We ran DFT (PBE) on trigonal Sn2HgSeTe2 (P-3m1) (biaxially strained by -1% in the (0001) plane) and found that its length of lattice vector a is 4.376 Å, its unit-cell parameter c is 10.70 Å, its density ρ is 7.222 g cm⁻³, its average nearest-neighbor distance is 3.074 Å, its smallest first-neighbour distance of mercury is 3.111 Å and its longest Hg–neighbour distance in the first coordination sphere is 3.111 Å.